{"compound": "SiC", "system": "Be migration by the interstitial mechanism, 4H, charge +2", "method": "HSE06", "remark": "this method missed its lab check", "(0 0 1) in-plane migration barrier [eV]": 1.96}
{"compound": "CaNi2Fe(PO4)3", "space_group": "Imma", "system": "Ca vacancy (V_Ca) diffusion, ion charge: 2, path: the easiest", "method": "r2SCAN+U on a learned potential's paths", "migration barrier [eV]": 0.90}